Calculations on the reaction HF(g) → HF(surface, split or whole) on initially unpassivated, dimerized silicon (100) in the buckled p(2×2) structure, after taking up 5.1 HF per nm² by adsorption (1.18 nm² slab cell) with (RPA+rSE)@PBEsol//r2SCAN+rVV10 (remark: r2SCAN+rVV10 missed its lab check on metals; a rebuilt layer, which a real surface needn't reach) yield an average ΔE of reaction over the coverage range from zero to the present coverage of -2.75 eV.
With RPBE//r2SCAN+rVV10, we obtain for the reaction N(surface) + 3 HF(g) → 3 F(surface) + NH3(g) on fluorine-modified β-Si3N4(10-10), obtained from the clean surface by replacing 2.3 N/nm² with 3 F apiece (1.32 nm² slab cell) (remark: not checked against measurements; a rebuilt layer, which a real surface needn't reach) an average ΔE of reaction over the coverage range from zero to the present coverage of -6.60 eV and a mean ΔE_rxn from 1.5 nm⁻² up to this coverage of -5.95 eV.
With rev-vdW-DF2//r2SCAN+rVV10, we obtain for the reaction N(surface) + 3 HF(g) → 3 F(surface) + NH3(g) on AlN(10-10), with one F on each top Al and one H on each top N, after replacing 2.2 N per nm² by 3 F each (0.93 nm² slab cell) (remark: not checked against measurements; a rebuilt layer, which a real surface needn't reach) an average ΔE of reaction over the coverage range from zero to the present coverage of -2.23 eV and a mean ΔE_rxn from 1.1 nm⁻² up to this coverage of -2.36 eV.
Calculations on the reaction H2O(g) → O(surface) + H2(g) on Cu(110) surface carrying 16.7 adsorbed oxygen atoms per nm², with no termination before adsorption (0.72 nm² slab cell) with r2SCAN+rVV10 (remark: this method missed its lab check; a rebuilt layer, which a real surface needn't reach; r2SCAN+rVV10's magnetism here may be an artefact) yield an average ΔE of reaction over the coverage range from zero to the present coverage of 0.84 eV.
Calculations on the reaction H2S(g) → S(surface) + H2(g) on Al(110) surface carrying 6.7 adsorbed sulfur atoms per nm², with no termination before adsorption (0.90 nm² slab cell) with rev-vdW-DF2//r2SCAN+rVV10 (remark: r2SCAN+rVV10 missed its lab check; a rebuilt layer, which a real surface needn't reach) yield an average ΔE of reaction over the coverage range from zero to the present coverage of -1.85 eV.
Calculations on the reaction HF(g) → HF(surface, split or whole) on rearranged form of bare monoclinic HfO2(001), after adsorbing 0.9 HF per nm² (1.05 nm² cell) with r2SCAN+rVV10 (remark: not checked against measurements) yield an average ΔE of reaction over the coverage range from zero to the present coverage of -2.89 eV.
Calculations on the reaction O(surface) + 2 HF(g) → 2 F(surface) + H2O(g) on initially bare wurtzite ZnO(10-10) after substituting 2 F for each of 1.5 O per nm² (1.34 nm² slab cell) with HSE06//r2SCAN+rVV10 (remark: not checked against measurements) yield an average ΔE of reaction over the coverage range from zero to the present coverage of -1.60 eV and a mean ΔE_rxn from 0.7 nm⁻² up to this coverage of -1.67 eV.
With rev-vdW-DF2//r2SCAN+rVV10, we obtain for the reaction O(g) → O(surface) on Si0.5Ge0.5(100)-(2×1), with one Cl on each dimer atom, after adsorbing 13.1 O per nm² (1.23 nm² cell) (remark: r2SCAN+rVV10 missed its lab check on metals; a rebuilt layer, which a real surface needn't reach; one random arrangement of the alloy) an average ΔE of reaction over the coverage range from zero to the present coverage of -6.79 eV.